formula, space group, case, theory, remark, result
orthorhombic Cu3Pt9Al4, Amm2, -, r²SCAN, -, ρ 15.09 g/cm³; avg. NN distance rNN 2.582 Å; length of lattice vector a 8.031 Å; cell parameter along the b axis 7.697 Å; unit-cell edge length c 7.314 Å; mean distance between the Cu site and its first-shell neighbors 2.721 Å
orthorhombic Fe3Pt2PdNi6, Pmm2, -, GGA-PBEsol, -, ρ 11.82 g/cm³; avg. NN distance rNN 2.519 Å; length of lattice vector a 3.614 Å; cell parameter along the b axis 3.637 Å; unit-cell edge length c 10.86 Å; average nearest-neighbor distance at the 12-coordinate Pt site 2.601 Å
orthorhombic Mn3Fe3PdNi, Cmme, -, GGA-PBEsol, -, ρ 8.703 g/cm³; avg. NN distance rNN 2.466 Å; length of lattice vector a 8.005 Å; cell parameter along the b axis 8.055 Å; unit-cell edge length c 5.889 Å
monoclinic C8H8BrNS2, P21, -, rVV10, -, ρ 1.827 g/cm³; avg. NN distance rNN 1.248 Å; length of lattice vector a 3.904 Å; cell parameter along the b axis 9.573 Å; unit-cell edge length c 12.76 Å; β angle of the conventional unit cell 90.88 deg
Ti6PdSn, P3, -, r²SCAN, -, ρ 6.289 g/cm³; avg. NN distance rNN 2.619 Å; length of lattice vector a 7.269 Å; unit-cell edge length c 8.868 Å
rutile NiO2, -, -, r2SCAN+rVV10, -, ρ 5.822 g/cm³; avg. NN distance rNN 1.837 Å; length of lattice vector a 4.248 Å; unit-cell edge length c 2.866 Å; minimum distance from Ni to any other atom 1.837 Å
tetragonal Mo2Mn, I4/mmm, -, r²SCAN, not the ground state, ρ 9.169 g/cm³; avg. NN distance rNN 2.672 Å; length of lattice vector a 3.129 Å; unit-cell edge length c 9.135 Å; average nearest-neighbor distance at the 14-coordinate Mo site 2.861 Å
monoclinic Cu2Sn2Te3, P21/c, -, GGA-PBEsol, -, ρ 7.266 g/cm³; avg. NN distance rNN 2.699 Å; length of lattice vector a 6.565 Å; cell parameter along the b axis 8.562 Å; unit-cell edge length c 7.140 Å; β angle of the conventional unit cell 121.7 deg
monoclinic Cu3AuPd6, C2, -, r²SCAN, -, ρ 11.90 g/cm³; avg. NN distance rNN 2.683 Å; length of lattice vector a 4.691 Å; cell parameter along the b axis 13.76 Å; unit-cell edge length c 4.686 Å; β angle of the conventional unit cell 108.8 deg
monoclinic C20H28F2O4, P21/c, -, rVV10, -, ρ 1.371 g/cm³; avg. NN distance rNN 1.181 Å; unit-cell edge length c 11.33 Å; β angle of the conventional unit cell 114.1 deg; mean distance between the F site and its first-shell neighbors 1.373 Å
rock-salt YSe, -, uniaxial strain ε = +0.8% along [001], r²SCAN, -, ρ 5.798 g/cm³; avg. NN distance rNN 2.878 Å; minimum distance from Y to its nearest neighbors 2.878 Å; maximum first-shell bond length around yttrium 2.903 Å; mean transverse strain ε_trans -0.089 %
tetragonal YTiTaO6, P42nm, -, r²SCAN, -, ρ 6.254 g/cm³; avg. NN distance rNN 2.000 Å; length of lattice vector a 4.808 Å; unit-cell edge length c 9.505 Å; average nearest-neighbor distance at the 6-coordinate Y site 2.242 Å
tetragonal LiAgBa2Te2F2, P-4m2, -, GGA-PBEsol, -, ρ 5.950 g/cm³; avg. NN distance rNN 2.726 Å; length of lattice vector a 4.474 Å; unit-cell edge length c 9.520 Å; average nearest-neighbor distance at the 4-coordinate Ba site 2.642 Å
tetragonal ordered Sn0.5Si0.5P, I-42d, -, r²SCAN, -, ρ 3.998 g/cm³; avg. NN distance rNN 2.400 Å; length of lattice vector a 6.549 Å; unit-cell edge length c 8.087 Å; average nearest-neighbor distance at the 4-coordinate Sn site 2.857 Å
MnFe5Ni2, I4/mmm, -, GGA-PBEsol, -, ρ 8.502 g/cm³; avg. NN distance rNN 2.430 Å; length of lattice vector a 5.526 Å; unit-cell edge length c 5.776 Å; average nearest-neighbor distance at the 8-coordinate Ni site 2.430 Å
trigonal PbHgZnSe3, P3m1, -, HSE, -, ρ 6.490 g/cm³; avg. NN distance rNN 2.640 Å; length of lattice vector a 4.258 Å; unit-cell edge length c 11.57 Å; average nearest-neighbor distance at the 4-coordinate Hg site 2.648 Å
monoclinic C14H20CuF12N2O2, P2/c, pressurized to 1.5 GPa, HSE06+D3, -, ρ 2.027 g/cm³; avg. NN distance rNN 1.200 Å; minimum distance from N to its nearest neighbors 1.016 Å; maximum first-shell bond length around nitrogen 1.016 Å; relative volume change -9.311 %
orthorhombic Fe7Pt, Pmmm, -, r²SCAN, -, ρ 9.839 g/cm³; avg. NN distance rNN 2.479 Å; length of lattice vector a 2.899 Å; cell parameter along the b axis 4.161 Å; unit-cell edge length c 8.199 Å; average nearest-neighbor distance at the 8-coordinate Pt site 2.563 Å
tetragonal Ca2TcO4, I4/mmm, -, r²SCAN, -, ρ 4.555 g/cm³; avg. NN distance rNN 2.040 Å; length of lattice vector a 3.788 Å; unit-cell edge length c 12.30 Å; average nearest-neighbor distance at the 9-coordinate Ca site 2.619 Å
monoclinic ordered MgGeSb1.5P0.5, C2, -, r²SCAN, -, ρ 4.260 g/cm³; avg. NN distance rNN 2.516 Å; length of lattice vector a 13.15 Å; cell parameter along the b axis 6.320 Å; unit-cell edge length c 6.200 Å; β angle of the conventional unit cell 116.7 deg
tetragonal Ru8Ni, I4/mmm, -, GGA-PBEsol, -, ρ 12.23 g/cm³; avg. NN distance rNN 2.638 Å; length of lattice vector a 7.939 Å; unit-cell edge length c 3.735 Å; average nearest-neighbor distance at the 12-coordinate Ru site 2.644 Å
tetragonal LaIr2SnSi, I4mm, -, r²SCAN, -, ρ 11.24 g/cm³; avg. NN distance rNN 2.604 Å; length of lattice vector a 4.239 Å; unit-cell edge length c 11.02 Å; average nearest-neighbor distance at the 5-coordinate Sn site 2.696 Å
TaNi3Si2, C2/m, -, r²SCAN, -, ρ 9.297 g/cm³; avg. NN distance rNN 2.284 Å; length of lattice vector a 14.78 Å; cell parameter along the b axis 3.601 Å; unit-cell edge length c 8.780 Å; β angle of the conventional unit cell 108.7 deg
tetragonal CaPbTi2O6, P4mm, -, r²SCAN, -, ρ 5.916 g/cm³